At the DD-PBE0 on HSE06 geometries level, a Pt interstitial in alpha-gallium nitride (charge +3, spin 1/2, about C1 symmetry, nucleus: Pt with 6 N at 2.05 to 2.40 Å and 4 Ga at 2.40 to 2.71 Å, part of the defect and with the most spin) (remark: transition-metal guests' couplings missed their lab check; this charge is never the stable one; much of the isotropic part may be the PAW potential's error; the orbital term is left out, and may be large) shows an isotropic hyperfine interaction a_iso with platinum-195 of 182 MHz.
At the DD-PBE0 on HSE06 geometries level, a Pt interstitial in zincblende gallium arsenide (space group F-43m, no. 216) (charge +1, spin 1/2, about C1 symmetry, nucleus: Pt with 3 As at 2.36 to 2.62 Å and 3 Ga at 2.43 to 2.73 Å, part of the defect, 2.36 Å from the atom with the most spin) (remark: transition-metal guests' couplings missed their lab check; much of the isotropic part may be the PAW potential's error; the orbital term is left out, and may be large) shows an isotropic hyperfine interaction a_iso with platinum-195 of -357 MHz.